Calculated properties

adsorbed GeH4 on a fluorinated monoclinic ZrO2 (-111) surface carrying 18.0 F atoms per nm², molecularly adsorbed at 0.75 per nm² | RPBE-D3//r2SCAN+rVV10 (remark: not checked against measurements; the surface is metastable, as it has a lower form) | E_ads (negative for stable adsorption) -0.20 eV
AlMe2Cl adsorbed on α-quartz SiO2(0001) with 9.7 geminal silanols per nm², molecularly adsorbed at 0.70 per nm² | CCSD(T)-corrected RPA+rSE//r2SCAN+rVV10 (remark: not checked against measurements; counts from the monomer, though the vapour can be largely dimers) | E_ads (negative for stable adsorption) -1.19 eV